Q: What does transition-state theory on ωB97M-V//r2SCAN+rVV10 give for tetrakis(ethylmethylamido)hafnium adsorbed on a full inhibitor layer of acetic acid (bound by AcOH + OH* → C2H3O2* + H2O; 6.7 per nm²), less one molecule per cell, on a-HfO2 (6.7 OH/nm²) (1.19 nm² supercell, gas pressure 10 Pa) (remark: not checked against measurements; crowded by its periodic images; one patch of a glass that a learned potential made; with estimated vibrations)?
A: The log10 of the equilibrium fractional coverage by the intact molecule, ignoring reactions (250 °C) is -9.2.

Q: What does r2SCAN+rVV10 give for a single Cu adatom on Mo(110) under 3% of biaxial tension?
A: The distance to the nearest Mo atom (at its lowest site) is 2.49 Å, the height above the clean surface's outermost atom (at its lowest site) is 1.81 Å, the Bader charge (at its lowest site) is -0.32 e and the magnitude of its Hirshfeld spin moment (at its lowest site) is 0.00 μB.